First-principles data

compound & space group & functional & result \\
\hline
CaBeTeO5 & C2/c & r2SCAN & NN Be–O separation 1.66 Å; NN Te–O separation 1.91 Å; NN Ca–O separation 2.26 Å \\
ScCoAs & P-62m & r2SCAN & NN Co–As separation 2.45 Å; NN Sc–As separation 2.67 Å \\
TlFeBr4 & I41/amd & r2SCAN+U+rVV10 & NN Fe–Br separation 2.35 Å; NN Tl–Br separation 3.30 Å \\
Cs2PbF6 & P-3m1 & r2SCAN & NN Pb–F separation 2.08 Å; NN Cs–F separation 3.09 Å \\
Nd2O2(CO3) & Cmcm & r2SCAN & NN C–O separation 1.27 Å; NN Nd–O separation 2.38 Å \\
Ba6MgCu2 & Immm & r2SCAN & Cu–Cu nearest-neighbor distance 2.46 Å; NN Ba–Cu separation 3.33 Å; NN Ba–Mg separation 3.63 Å \\
K2Pd(NO3)4 & P21/c & r2SCAN & NN N–O separation 1.23 Å; NN Pd–O separation 2.00 Å; NN K–O separation 2.75 Å \\
Zr6Ni16Al7 & Fm-3m & r2SCAN & NN Ni–Al separation 2.37 Å; NN Zr–Ni separation 2.81 Å \\
NiSeO4 & Pmn21 & r2SCAN+U & NN Se–O separation 1.62 Å; NN Ni–O separation 2.05 Å \\
CoRhP & P4/nmm & r2SCAN & NN Co–P separation 2.21 Å; NN Rh–P separation 2.24 Å \\
Rb2Pt2Cd & R-3m & r2SCAN+rVV10 & NN Pt–Cd separation 2.70 Å; NN Rb–Pt separation 3.08 Å \\
LaAlSe2 & Pm & r2SCAN & NN Al–Se separation 2.44 Å; NN La–Se separation 3.10 Å \\
NaCaYCl6 & P-31c & r2SCAN+rVV10 & NN Y–Cl separation 2.64 Å; NN Ca–Cl separation 2.72 Å; NN Na–Cl separation 2.83 Å \\
Cs3As2S4 & C2/c & r2SCAN+rVV10 & NN As–S separation 2.18 Å; NN Cs–S separation 3.50 Å \\
Sr2Au2Sn & Immm & r2SCAN & Au–Au nearest-neighbor distance 2.81 Å; NN Au–Sn separation 2.96 Å; NN Sr–Au separation 3.25 Å \\
CeNi4Si & Cmmm & r2SCAN & NN Ni–Si separation 2.38 Å; NN Ce–Ni separation 2.73 Å \\
Y2Fe2Rh3B4 & Fmmm & r2SCAN & NN Rh–B separation 2.10 Å; NN Fe–B separation 2.12 Å; NN Y–Rh separation 3.02 Å \\
hexagonal Eu(OH)3 & - & r2SCAN & NN O–H separation 0.96 Å; NN Eu–O separation 2.47 Å \\
Sr2MgGeN & P4/mmm & r2SCAN & NN Mg–N separation 2.03 Å; NN Sr–N separation 2.68 Å; NN Sr–Ge separation 3.36 Å \\
Mg3CuSn & Pmma & r2SCAN & NN Mg–Cu separation 2.71 Å; Sn–Sn nearest-neighbor distance 3.06 Å \\
Sc3Mo & Pnma & r2SCAN & NN Sc–Mo separation 2.74 Å \\
ScTaIr2Sb2 & Pmn21 & r2SCAN & NN Ta–Ir separation 2.54 Å; NN Ir–Sb separation 2.65 Å; NN Sc–Ir separation 2.74 Å \\
AgHg3As2Cl3 & C2/c & r2SCAN+rVV10 & As–As nearest-neighbor distance 2.37 Å; NN Ag–Cl separation 2.48 Å; NN Hg–As separation 2.49 Å \\
WNi4Ru & F-43m & r2SCAN & Ni–Ni nearest-neighbor distance 2.30 Å; NN Ni–Ru separation 2.71 Å; NN W–Ni separation 2.71 Å \\